We ran DFT (PBEsol) on ordered Ge1.5Sn0.5SiN4 in C2 and found that its electron effective mass is 0.27 electron masses.
When a (11-20) slab of LiCuCl2 in P3m1 (thickness t = 3.9 Å) is calculated with PBEsol+D3(BJ), the ionization energy is 4.36 eV.
Experiment gives V3B4 (Immm) a formation enthalpy of -486.6 kJ/mol (298 K). When V3B4 in Immm is calculated with DFT (PBEsol), the formation energy is -0.86 eV per atom.
When ordered Cd0.5Hg0.5Se in P3m1 is calculated with DFT (PBEsol), the volume is 28.6 Å³ per atom.
When a sheet of CuGaBr4 in P2/m (2 layers) is calculated with PBE+D3(BJ), the electron affinity is 4.82 eV.
We ran rSCAN on a two-dimensional (2D) nanosheet of BiOBr and found that its electron affinity is 4.82 eV.
We ran r2SCAN meta-GGA on a (001) slab of Ta3Ge5Si in C2 (thickness t = 13.5 Å) and found that its density of states within about 0.2 eV of the Fermi level is 0.496 states/eV per atom.
When a (11-20)-oriented film of SrPbCl4 (roughly 8 Å in thickness, a {110} face of the cubic parent, outermost lead substituted with mercury) is calculated with PBE0@PBE, the ionization energy is 7.58 eV.